r²SCAN predicts that B diffusion along the Σ3 (110) twist grain boundary in bcc W (remark: this method missed its lab check) has an Em(B_i) along [1-12] of 2.04 eV and an Em(B_i) along [1-1-1] of 2.57 eV.